First-principles data

At the rev-vdW-DF2 level, the band of the C-C stretch of CH3 bonded to C (2 modes per cell) at the reacting site after the step ZnEt2 → ZnEt* + Et* on bare iridium (111) substrate (1.0 nm² supercell) (remark: such values missed their lab check in r2SCAN+rVV10; the product may have lower forms) shows an intensity-weighted band center in the harmonic approximation of 986 1/cm. At the PBEsol level, randomly placed V atoms on Al sites in nickel monoaluminide in #221 (defect concentration 24% on the Al sublattice, 11.8 per 100 sites overall, FM starting configuration) shows an rms displacement u_rms of atoms from their lattice sites of 0.08 Å and a maximum principal strain across cells, referenced to the volume-matched perfect crystal, with an uncertainty of up to 2 percentage points of 1.7 %. At the rev-vdW-DF2 level, the dissociation of adsorbed Al(C₂H₅)₃ into adsorbed Al(C₂H₅)₂ and C₂H₅ on the Al/Ir-terminated IrAl(110) surface already bearing 3.9 C₂H₅ per nm² (1.02 nm² surface supercell) (remark: this method missed its lab check on clean surfaces' barriers; an adsorbed state may be short-lived; it may split as it lands) shows an activation barrier relative to the adsorbed reactant of 0.18 eV. At the DD-PBE0 on HSE06 geometries level, a S(C)-S(C) pair in 4H-silicon carbide (4H polytype, charge +1, spin 1/2, on the hexagonal site of C and the quasi-cubic site of C, about Cs symmetry, nucleus: Si with 4 C at 1.88 to 1.89 Å, 2.73 Å from the atom with the most spin, mean of 2 alike) shows a spin density integrated over the atom's Voronoi cell of 0.052 electrons. At the LAK with a full core hole on r2SCAN geometries level, an O atom (neighbours Zn at 1.91 Å (which has 4 O), Zn at 1.99 Å (5 O), In at 2.16 Å (6 O), In at 2.28 Å (5 O)) in a-InZnO (In:Zn = 1:5) (no defects, quench #5, broadening = 1 eV, energy calibrated to expt. ZnO peak) (remark: not checked against measurements; a learned potential made the glass) shows a cross section at the 1st of 3 maxima in the O K-edge NEXAFS spectrum of 1.03 Mb, an O K-edge XANES peak height (absolute cross section, 2nd of 3 peaks) of 0.62 Mb and an absolute height of the 3rd of 3 oxygen K-edge absorption peaks of 0.47 Mb. According to transition-state theory on r2SCAN+rVV10 with RPBE's prefactor, a single Cr atom adsorbed at an A-type, square-microfaceted step of Co(0001) (remark: this method missed its lab check on barriers; functionals disagree on its spin; only a scale, as the barrier is under 3 kT) has a terrace hopping rate per path at 100 °C of 1.1e+11 s⁻¹, a terrace hopping rate per path at 250 °C of 2.5e+11 s⁻¹ and a terrace hopping rate per path at 400 °C of 3.9e+11 s⁻¹. At the r²SCAN level, a Sn(In)-P(In) pair in zinc-blende indium phosphide in #216 (charge +1, Cs symmetry, local vibrational mode: the 11th highest of 11, in a phonon gap) shows an angle between ⟨110⟩ and the displacement of the defect P atom of 4 °. According to harmonic transition-state theory on rev-vdW-DF2, the decomposition CHCHCHC* → C₂H₂* + CHC* on Si/Ti-terminated C54-structured TiSi₂(131) (axes a < b < c) (remark: this method missed its lab check on barriers) has a log10(kf/s⁻¹) at 200 °C of -6.3, a log10(kf/s⁻¹) at 300 °C of -2.9, a log10(kf/s⁻¹) at 400 °C of -0.4 and a log10 of the site-normalized backward rate constant in s⁻¹ at unit coverages, 300 °C of 0.6. According to optB88-vdW//rev-vdW-DF2, Al(C2H5)I2 adsorbed on Al/Cu-terminated θ-CuAl2(101) (remark: the same calculation in rev-vdW-DF2 missed its lab check on binding energies; some starts fell apart, so it may be short-lived) has an adsorption Gibbs free energy ΔG_ads(T, p) at T = 200 °C and p = 10 Pa, harmonic approximation of -0.51 eV, an adsorption Gibbs free energy ΔG_ads(T, p) at T = 300 °C and p = 10 Pa, harmonic approximation of -0.24 eV and an adsorption Gibbs free energy ΔG_ads(T, p) at T = 400 °C and p = 10 Pa, harmonic approximation of 0.03 eV. At the r2SCAN ΔSCF on HSE06 geometries level, a Ga atom (bonded to 3 N at 1.93 to 1.94 Å; 1.9 Å from the defect's centre; 3.4 Å into the GaN from the interface at the Ga face (0001) of GaN) at an N vacancy (charge +1; 3.9 Å into the GaN from the interface at the Ga face (0001) of GaN) in a stack of SiO₂ on polar GaN surfaces (remark: atoms' shifts narrowly missed their lab check; one small model of the interface) shows a change in the same atom's Ga 2p binding energy on introducing the defect of 0.51 eV. At the PBEsol ΔSCF on r2SCAN+rVV10 geometries level, an O atom (bonded to H and C; donating an H bond to O) of intact adsorbed acetic acid on hydroxylated hexagonal La₂O₃(0001) surface at a coverage of 10.0 OH nm⁻² (adsorbed at a surface density of 0.83 × 10¹⁴ per cm²) (remark: not checked against measurements; one of several forms of this termination; the surface is metastable, as it has a lower form; at best metastable, as a reacted form is lower; a bond of the surface opens; a little less sure, as it converged slowly) shows an O 1s core-level shift with respect to the O atom bound to H and C in gaseous AcOH of -4.51 eV. At the r2SCAN+rVV10 level, a loss peak (mostly the O-H stretch of weakly hydrogen-bonded OH bonded to Si; the lower in wavenumber of 2 such) in the infrared difference spectrum (after less before, reacting groups only, field normal to the surface, 20 cm-1 line width) of the step Al-O-H* + HfCl4 → Al-O-HfCl3* + HCl (earlier: AlMe3 monomer binds at O-H and loses Me as CH4, then H2O replaces the grafted group's Me with OH, releasing CH4 (twice)) on SiO₂(101) (α-cristobalite, 4.9 single silanols/nm²) (1.6 nm² supercell) (remark: not checked against measurements; the product may have lower forms) shows a per-cell reduction in infrared intensity IIR, from peak height as a single-line equivalent of 16 km/mol.